Simulation summary

Within SevenNet-0 (machine-learned potential), AuPb₂Ge₂ (#41) is found to have a K0 of 48 GPa.